First-principles data

With r²SCAN, we obtain for the S_As-V_As complex in AsGa (total magnetic moment 0 μB for q = +2 and 1 μB for q = +1) (remark: one charge is never the lowest (negative U); the pair isn't bound at some charges; this method missed its lab check) a transition level above valence band (+2/+1) of 0.30 eV and a transition level below conduction band (+2/+1) of 0.66 eV.